Calculated properties

- stannite Cu₂HgSiTe₄ (100), thickness t = 15.2 Å: LDA VBM depth below vacuum 4.59 eV
- K₂Ag₂GeS₄ (Fddd): r2SCAN calculated band gap 2.14 eV